First-principles data

r²SCAN with a full core hole run on low-density amorphous InGaZnO₄ (5.53 g/cm³), O atom (of a hydroxyl; neighbours Ga at 1.91 Å (which has 4 O), Zn at 2.01 Å (4 O), In at 2.41 Å (6 O); H at 0.996 Å; 1.0 Å from the defect) at interstitial H (charge +1; as a hydroxyl; nearest metals Zn at 2.4 Å, Ga at 2.5 Å, Ga at 2.5 Å, In at 2.6 Å and In at 3.0 Å), broadened by 1 eV, energy scale aligned to the experimental peak of ZnO (remark: such values missed their lab check; a learned potential made the glass) finished: onset of the O K-edge absorption (where the cross-section reaches 0.25 Mb) = 534.05 eV, centroid of the O K-edge absorption (over 528 to 548 eV) = 539.74 eV, peak energy of the O K-edge absorption (1st of 3 peaks) = 535.4 eV, peak energy of the O K-edge absorption (2nd of 3 peaks) = 538.4 eV, peak energy of the O K-edge absorption (3rd of 3 peaks) = 540.9 eV